{"compound": "ordered ZnSe0.25S0.75", "space_group": "P-43m, #215", "system": "Cu atom occupying a Zn lattice site (Cu_Zn), ordered alloy", "method": "HSE06 hybrid DFT", "remark": "this method missed its lab check on levels", "FWHM at 300 K of the luminescence from electron capture by a centre of charge 0 [eV]": 0.28}
{"compound": "Si-Si cleavage reaction between F⁻(aq) and the Si(SiH3)F2-SiH3 cluster model of silicon", "system": "extra explicit waters: 2, etchant: 1 M, mechanism: associative", "method": "ωB97M-V/SMD//B3LYP-D4", "remark": "this method missed its lab check", "ΔG‡ component at 25 °C from the electronic energy in vacuum [kJ/mol]": 67.0, "solvation part of ΔG_act (continuum model, T = 25 °C) [kJ/mol]": -6.5, "ΔZPE‡ at 25 °C [kJ/mol]": -4.1, "thermal enthalpy component of the free energy barrier at 25 °C [kJ/mol]": -1.5, "−TΔ‡S (25 °C) [kJ/mol]": 3.2}
{"compound": "clean nickel (111) surface", "system": "ordered monolayer of the phosphonic acid C12H27O3P (R-PO(OH)2 → RPO3H* + ½ H2, R = dodecyl)", "method": "r2SCAN+rVV10 on rev-vdW-DF2 geometries", "remark": "this kind of calculation missed its lab check", "optimal packing density among 3.21, 3.85 and 4.81 (lowest energy per molecule) [molecules/nm²]": 4.81}
{"compound": "MgZnO2 (Pmc21) with Sn on 3.12% of the Zn sites (6.6×10²⁰ cm⁻³)", "system": "ordered alloy, periodic array of neutral dopants, at the undoped r2SCAN lattice, no spin-orbit coupling", "method": "r2SCAN meta-GGA", "remark": "not checked against measurements; the conduction band edge is ill-defined", "dopant-induced shift of the lowest CBM sublevel [eV]": -0.943, "CB-edge spectral weight in the lowest split level [%]": 34, "doping-induced shift of the second-lowest level of the split conduction band edge [eV]": 0.350, "spectral weight of the second-lowest level of the split conduction band edge [%]": 65}
{"compound": "lone Sn adatom at a step of Rh(100) whose edge runs along a close-packed row", "method": "RPBE", "energy at the lower step edge relative to the terrace [eV]": -0.289}
{"compound": "diffusion of the pair of substitutional As and a vacancy on Si sites along the Σ5 (310)[001] symmetric tilt grain boundary in fluorite NiSi2", "method": "RPBE", "remark": "not checked against measurements; a lower path may exist", "migration barrier along [001] [eV]": 1.52, "migration barrier along [1-30] [eV]": 1.68, "minimum migration barrier over directions, relative to the bulk value [eV]": 0.23, "migration barrier in the easiest direction minus the bulk's, plus the segregation energy [eV]": -0.20}
{"compound": "the aqueous equilibrium [Mo(OH)4(H2O)2] + C2H5NO2 ⇌ [Mo(C2H4NO2)(OH)3(H2O)] + 2 H2O", "system": "ligand, in any protonation state: glycinate", "method": "LC-ωPBE-D3(BJ)/SMD//B3LYP-D4 with no outer waters", "remark": "not checked against measurements, and ωB97M-V/SMD's mean absolute error on binding constants is 9.3 log units", "decadic logarithm of K_eq at 25 °C": 10.0}
{"compound": "α-cristobalite SiO2(101) with 4.9 single silanols per nm²", "system": "reaction La-O-H* + InMe3 → La-O-InMe2* + CH4 (next cycle's ligand exchange; following O-H* + LaCp3 → O-La(C5H5)2* + CpH and then O-La(C5H5)2* + H2O → O-La(C5H5)(OH)* + CpH and then O-La(C5H5)(OH)* + H2O → O-La(OH)2* + CpH; the grafted La is bonded to two O and two OH of the surface), 1.63 nm² cell", "method": "transition-state theory on rev-vdW-DF2//r2SCAN+rVV10", "remark": "r2SCAN+rVV10 missed its lab check on barriers; a higher saddle may lie on the way; the reference surface relaxed to a lower form; the starting fragment isn't quite the equation's", "log10 of the rate constant (s⁻¹) for reaction from the adsorbed state at 400 °C": 5.9}
{"compound": "SiMe3Cl adsorbed on GaN(10-10), with one NH2 on each top Ga and one H on each top N", "system": "intact molecule, surface coverage 1.01 nm^-2", "method": "ωB97M-V//r2SCAN+rVV10", "remark": "not checked against measurements", "adsorption energy E_ads (negative = exothermic) [eV]": -0.48}
{"compound": "amorphous Y2Si2O7", "system": "one N2 molecule, at one cell's bottleneck, in a ring of 2 Y, 3 Si and 5 O atoms, centred 1.71 Å from the nearest atom of the undisturbed glass, closest contact N to O 2.18 Å", "method": "r2SCAN on r2SCAN+rVV10 geometries", "remark": "not checked against measurements; a learned potential made the glass", "E_a for permeation (highest transition state on the easiest route through the glass vs. the free gas) [eV]": 2.80, "diffusion barrier (highest point on the lowest-barrier path through the glass, relative to the lowest-energy site) [eV]": 2.24}
{"compound": "O vacancy near the interface of HfO2/SiO2 on Si(001) (model 2)", "system": "a-SiO2, 2.4 Å from interface 3, the 2nd SiO2/HfO2 interface, site with 2 Si neighbours", "method": "r2SCAN meta-GGA", "remark": "one site in one model; shallow levels aren't counted", "defect charge stable across the Si bandgap [e]": 0.00}
{"compound": "fluorinated (-111) surface of monoclinic HfO2 with 18.3 F atoms per nm²", "system": "reaction Hf(Me2amd)* + 3 F* → Hf vacancy + HfF3(Me2amd)(g) (Me2amd = N,N'-dimethylacetamidinate) at a top Hf atom (originally bonded to 6 F; already out on the surface, 6.3 Å from its lattice site), reconstructed surface, 1.31 nm² cell", "method": "HSE06-D3(BJ)//r2SCAN+rVV10", "remark": "not checked against measurements; the surface has many rebuilt forms, and lower ones may exist; the surface is metastable, as it has a lower form", "energy to desorb the etch product [eV]": 2.73}
{"compound": "the product complex of the gas-phase silylation Cu(dmap)2 + Si2H6 → Cu(SiH3)(dmap) + SiH3OCH(CH2N(CH3)2)(CH3)", "system": "doublet; dmap: 1-dimethylamino-2-propoxide", "method": "ωB97X-D3(BJ)", "ΔS with respect to the free reactants at 298 K and 1 bar [J/(mol K)]": -166.1, "Hirshfeld charge of the first reactant fragment [e]": 0.20, "total spin population on the atoms of the first reactant": 0.84}
{"compound": "hexagonal La2O3", "space_group": "P-3m1, #164", "system": "C atom occupying an O lattice site (C_O), charge 0, spin 1, on the O site with 6 La at a mean 2.73 Å, about C2h symmetry, nucleus: La with 6 O at 2.34 to 2.74 Å and 1 C at 2.80 Å, 2.8 Å from the atom with the most spin, mean of 2 alike", "method": "PBEsol on HSE06 geometries", "net spin within the atom's Voronoi cell [electrons]": 0.024}
{"compound": "hydroxyl-covered monoclinic HfO2(001) with a bridging OH density of 7.6 × 10¹⁴ cm⁻²", "system": "surface O atom (bonded to 2 Hf, and to C of the adsorbate; 0.1 Å below the adsorbate-free surface's top heavy atom) beside reacted hexafluorobutadiene (turned into C4HF6 (with H from the slab, on Hf and O)), coverage 0.95 × 10¹⁴ cm⁻²", "method": "PBEsol ΔSCF on r2SCAN+rVV10 geometries", "remark": "its lab check passed, but had no case like this; other products may be lower", "O 1s BE (vs. E_vac of the adsorbate-free surface, one-point calibration to experiment) [eV]": 537.86, "ΔE_B(O 1s) relative to the substrate line [eV]": 2.46}
{"compound": "reaction TaCp2(NH)* + H* → TaCp(NH)* + CpH* on N-terminated ε-TaN(10-11)", "method": "rev-vdW-DF2", "remark": "this method missed its lab check; the barrier may be far too high, as the path may not begin at the reactant's lowest pose; the path's real top is probably higher; only an estimate, as no saddle converged", "E_a relative to separately adsorbed reactants [eV]": 2.31}
{"compound": "reaction Si(CH3)(N(C(CH3)(NCH(CH3)2))(CH(CH3)2))* → SiN(C(CH3)(NCH(CH3)2))(CH(CH3)2)* + CH3* on Co(0001)", "method": "harmonic transition-state theory on optB88-vdW//rev-vdW-DF2", "remark": "the same calculation in rev-vdW-DF2 missed its lab check on barriers", "lg(k_fwd/s⁻¹) at 200 °C": -5.1, "lg(k_fwd/s⁻¹) at 300 °C": -2.1, "lg(k_fwd/s⁻¹) at 400 °C": 0.1, "300 °C reverse rate constant per site at unit coverages, log10(k/s⁻¹)": 0.1}
{"compound": "C", "space_group": "Fd-3m, #227", "system": "substitutional Ag (Ag_C), total magnetization (μB): 3 for q = 0, 2 for q = -1", "method": "DD-r2SCAN", "remark": "the spin is unsure", "configuration coordinate displacement ΔQ for the 0/-1 transition [amu^½ Å]": 0.92, "largest atomic displacement between the 0 and -1 charge states [angstrom]": 0.07}
{"compound": "clean (010)-oriented NiSi surface (Pnma convention, b shorter than a and c)", "system": "surface Si atom (bonded to 4 Ni and Si, and to O of the adsorbate; level with the adsorbate-free surface's top heavy atom) beside intact adsorbed Si(OEt)4, coverage 0.44 × 10¹⁴ cm⁻²", "method": "r2SCAN ΔSCF on r2SCAN+rVV10 geometries", "remark": "its lab check passed, but had no case like this; the thin slab distorts; the surface is metastable, as it has a lower form", "binding energy of the Si 2p3/2 photoemission line (zero at the Fermi level, calibrated using one measured line) [eV]": 100.10, "ΔE_B(Si 2p3/2) relative to the substrate line [eV]": 0.53, "ΔBE_initial(Si 2p3/2) vs. substrate peak [eV]": 0.47, "core-hole screening contribution to the Si 2p3/2 BE shift relative to the substrate signal [eV]": 0.06}
{"compound": "monoclinic Ga2O3", "system": "defect pair of an In atom occupying a Ga lattice site and a Ga vacancy (In_Ga–V_Ga), charge -3, on the Ga site with 4 O at 1.84 to 1.87 Å, the Ga site with 4 O at 1.84 to 1.87 Å, the Ga site with 4 O at 1.84 to 1.87 Å and the Ga site with 6 O at 1.94 to 2.08 Å, atom: In with 6 O at 2.08 to 2.24 Å, part of the defect", "method": "r2SCAN ΔSCF", "remark": "such values missed their lab check, which had only other elements", "ΔE_B(In 3d) relative to In_Ga (q = 0) [eV]": -0.65, "initial-state component of the In 3d XPS chemical shift, referenced to indium substituting for gallium in the 0 charge state [eV]": -0.65, "In 3d XPS shift due to final-state effects (referenced to indium substituting for gallium in the 0 charge state) [eV]": 0.00}
{"compound": "bare Al(111)", "system": "ordered monolayer of the alcohol C4H10O (R-OH → RO* + ½ H2, R = butyl), 4.15 molecules per nm², 2 per cell", "method": "BEEF-vdW on rev-vdW-DF2 geometries", "remark": "this kind of calculation missed its lab check; such changes were mostly too negative; a thicker slab binds a little more weakly", "work function shift relative to the uncoated surface [eV]": -1.79}
{"compound": "extra magnesium atom in H-free silicon oxycarbide glass containing 9% C", "system": "defect charge 0, ensemble average over cells", "method": "PBEsol on r2SCAN geometries", "remark": "not checked against measurements; the glass is a bond-switching model; a lower path may be missing; charge or spin leaves the guest in some cells", "activation barrier for moving 10 Å from the ground-state site [eV]": 2.72}
{"compound": "titanium interstitial in amorphous Ni60Nb40", "system": "relaxed from the largest voids, site-averaged", "method": "PBEsol on r2SCAN geometries", "remark": "not checked against measurements; a learned potential made the glass", "solution energy relative to bulk Ti [eV]": 0.06, "dissolution energy at the saddle point of the lowest-barrier hop, relative to bulk Ti [eV]": 1.35}
{"compound": "O on C's site near the interface of nitrided SiO2 on the polar faces of 4H-SiC", "system": "interface 1 of nitrided SiO2 on Si-face 4H-SiC (0001), 0.9 Å into the 4H-SiC", "method": "HSE06 hybrid DFT", "remark": "one site in one model; this method missed its lab check", "Fermi level above the 4H-SiC VBM at which charge states +2 and +1 have equal formation energy [eV]": 1.84, "Fermi level above the 4H-SiC VBM at which charge states +1 and 0 have equal formation energy [eV]": 2.03}